Calculated properties

Calculations on a Zn atom (neighbours O at 1.95, 1.96, 1.99 and 2.01 Å; nearest metal In at 2.89 Å; 2.93 Å from the defect) at interstitial H (charge +1; as a hydroxyl; nearest metals Ga at 2.4 Å, Zn at 2.5 Å, In at 2.9 Å, Zn at 2.9 Å and Zn at 3.0 Å) in low-density amorphous structure of InGaZnO$_{4}$ at 5.24 grams per cubic centimetre with r2SCAN ΔSCF (remark: not checked against measurements; a learned potential made the glass; includes a lasting rearrangement of the glass; without the cell's charged background, about 0.2 eV higher per unit of positive charge) yield an E$_{B}$(Zn 2p) − ⟨E$_{B}$(Zn 2p, defect-free film)⟩ of 0.29 eV.